First-principles data

Formula, Space group, Case, Theory, Remark, Result
RbAsF6(11-20) slab, "R-3, no. 148", 7.8 Å film, GGA-PBE, -, mean nearest-neighbour distance 1.928 angstrom; extent of the slab's atomic coordinates along the surface normal 6.620 angstrom; minimum atomic pair distance r_min 1.760 angstrom
MnP-type PtGe(001) slab, "Pnma, no. 62", 12.1 Å film, r²SCAN, -, mean nearest-neighbour distance 2.483 angstrom; extent of the slab's atomic coordinates along the surface normal 11.35 angstrom; minimum atomic pair distance r_min 2.445 angstrom
TaC(110) slab, "F-43m, no. 216", 6.8 Å film, GGA-PBEsol, -, mean nearest-neighbour distance 2.023 angstrom; extent of the slab's atomic coordinates along the surface normal 5.168 angstrom; minimum atomic pair distance r_min 2.005 angstrom
GeGa2Te4, R3m, "sheet, 1 layer", rVV10, -, mean nearest-neighbour distance 2.829 angstrom; geometric thickness (center to center of the outermost atoms) 10.48 angstrom; lattice parameter a 4.115 angstrom
In2NAs(11-20) slab, "P3m1, no. 156", 7.7 Å film, GGA-PBEsol, -, mean nearest-neighbour distance 2.234 angstrom; extent of the slab's atomic coordinates along the surface normal 7.163 angstrom; minimum atomic pair distance r_min 2.070 angstrom
Ge2SeS, -, two-dimensional structure, GGA-PBE, -, mean nearest-neighbour distance 2.463 angstrom; geometric thickness (center to center of the outermost atoms) 2.574 angstrom; lattice parameter a 5.771 angstrom; b 5.779 angstrom; average nearest-neighbor distance around Se (CN = 3) 2.621 angstrom; average nearest-neighbor distance around S (CN = 3) 2.468 angstrom
VWSi4, C2/m, "(110) surface, 5.9 Å film", r²SCAN, -, mean nearest-neighbour distance 2.486 angstrom; extent of the slab's atomic coordinates along the surface normal 4.618 angstrom; minimum atomic pair distance r_min 2.459 angstrom
rhombohedral perovskite BiAlO3(11-20) slab, -, 10.8 Å film, GGA-PBE, -, mean nearest-neighbour distance 1.943 angstrom; extent of the slab's atomic coordinates along the surface normal 10.27 angstrom; minimum atomic pair distance r_min 1.790 angstrom
bcc Fe(110) slab, "Im-3m, no. 229", 17.7 Å film, GGA-PBEsol, -, mean nearest-neighbour distance 2.419 angstrom; extent of the slab's atomic coordinates along the surface normal 15.81 angstrom; minimum atomic pair distance r_min 2.418 angstrom
Fe2AlB2 MAB phase(100) slab, -, 8.7 Å film, GGA-PBEsol, -, mean nearest-neighbour distance 1.976 angstrom; extent of the slab's atomic coordinates along the surface normal 7.284 angstrom; minimum atomic pair distance r_min 1.748 angstrom
fluorite-type NiSi2(111) slab, -, 9.4 Å film, GGA-PBEsol, -, mean nearest-neighbour distance 2.306 angstrom; extent of the slab's atomic coordinates along the surface normal 7.514 angstrom; minimum atomic pair distance r_min 2.295 angstrom
MnCo(11-20) slab, "P-6m2, no. 187", 4.9 Å film, GGA-PBEsol, doubtful, mean nearest-neighbour distance 2.352 angstrom; extent of the slab's atomic coordinates along the surface normal 3.811 angstrom; minimum atomic pair distance r_min 2.317 angstrom